Calculated properties

## CuI (F-43m), [100] tensile deformation with full transverse and shear relaxation
RPBE results
remark: past the first instability in r2SCAN
true stress σ at a tensile strain of 30%: 7.65 GPa
true stress σ at a tensile strain of 32.5%: 8.17 GPa
true stress σ at a tensile strain of 35%: 8.65 GPa
true stress σ at a tensile strain of 37.5%: 9.08 GPa
true stress σ at a tensile strain of 40%: 9.46 GPa
true stress σ at a tensile strain of 42.5%: 9.80 GPa

## clean Si(100)-p(2×2) with buckled dimers, surface Si atom (bonded to 3 Si, and to O of the adsorbate; 0.3 Å below the adsorbate-free surface's top heavy atom; one of 2 alike) beside reacted RuO4 (inserted into a surface Si-Si bond), θ = 0.85 nm⁻²
HSE06 ΔSCF on r2SCAN+rVV10 geometries results
remark: its lab check passed, but had no case like this; other products may be lower
Si 2p3/2 binding energy (referenced to the vacuum level of the adsorbate-free surface, calibrated to one measured line): 104.50 eV
silicon 2p3/2 core-electron binding energy shift (ΔCEBE) from the same level in the substrate: 0.20 eV

## RuO4 adsorbed on Ru(0001) precovered with 5.9 CO per nm², 1.02 nm² cell
optB88-vdW//rev-vdW-DF2 results
remark: the same calculation in rev-vdW-DF2 missed its lab check on clean surfaces; an adsorbed state may be short-lived; it may split as it lands; a ligand has nearly left the adsorbed molecule
adsorption energy penalty vs. the clean surface (positive = weaker binding): 0.73 eV

## hydroxylated bixbyite In2O3(111), with 3.4 bridging OH per nm², reaction O-H* + O-InCl2* → (O)2InCl* + HCl (later ligand exchange; following O-H* + InCl3 → O-InCl2* + HCl; the grafted In is bonded to one O and one OH of the surface), 1.78 nm² cell
rev-vdW-DF2//r2SCAN+rVV10 results
remark: not checked against measurements
reaction energy ΔEr to the isolated products: 2.43 eV
ΔEr at the best site identified, products at infinite separation: 2.03 eV
energy of reaction to the adsorbed products (desorption not included): 2.03 eV
energy cost of desorbing the gaseous product from the surface: 0.40 eV

## α-Al2O3(0001), hydroxylated, 15.3 bridging OH groups/nm², reaction O-AlMeCl* + O3 → O-AlCl(CH2-OOOH)* (oxidant's insertion; following O-H* + AlMe2Cl → O-AlMeCl* + CH4; the grafted Al is bonded to one O and two OH of the surface), 1.37 nm² simulation cell
transition-state theory on rev-vdW-DF2//r2SCAN+rVV10 results
remark: not checked against measurements; a barrierless path may exist; one determinant describes ozone poorly
log10(rate/s⁻¹) per free site from the gas at 1 Torr, 100 °C: 1.6
log10(rate/s⁻¹) per free site from the gas at 1 Torr, 200 °C: 1.7
log10(rate/s⁻¹) per free site from the gas at 1 Torr, 300 °C: 1.7
log10(rate/s⁻¹) per free site from the gas at 1 Torr, 400 °C: 1.8
log10 of the rate coefficient in s⁻¹ for crossing the barrier out of the adsorbed state at 100 °C: 6.9
log10 of the rate coefficient in s⁻¹ for crossing the barrier out of the adsorbed state at 200 °C: 8.1

## non-crystalline In–Ga–Zn oxide with [In]:[Ga]:[Zn] = 3:1:1, 15 O atoms (those within 4 Å of the defect) at an O vacancy holding one H (charge -1; as H on metal; the missing O was bonded to 2 In, 1 Ga and 1 Zn; nearest metals Zn at 2.0 Å, Ga at 2.1 Å, In at 2.3 Å, In at 2.5 Å and In at 3.2 Å)
r²SCAN results
remark: not checked against measurements; a learned potential made the glass; it may ionize in a larger cell; metals trap two of the electrons, and in HSE06 such forms are almost never as stable as charge +1; without the cell's charged background, about 0.2 eV higher per unit of positive charge
mean initial-state O 1s core-level shift (CLS) in binding energy vs. the same atoms without the defect: -0.09 eV

## bare Al(111), surface Al atom (bonded to 9 Al, and to Co of the adsorbate; 0.2 Å above the adsorbate-free surface's top heavy atom; one of 3 alike) beside the adsorbed product of the step CoCp(CO)2 → Co(C5H5)(CO)* + CO*, coverage 0.91 per nm²
r2SCAN+rVV10 results
remark: the product may have lower forms
min. Al-Al bond distance: 2.79 Å
max. Al-Al bond distance: 2.99 Å
substrate–adsorbate bond distance d(Al–Co): 2.53 Å

## TiRu (Pm-3m), Mn diffusion via vacancies, substituting for Ru, as a complex with a vacant Ru site
r²SCAN results
QB(Mn, TS) from Bader charge analysis: -0.79 e
m_Mn at the TS: 0 μ_B
defect relaxation volume in the saddle-point configuration: -1.2 Å³
minimum Mn-Ti distance at the transition state: 2.47 Å
minimum Mn-Ru distance at the transition state: 3.04 Å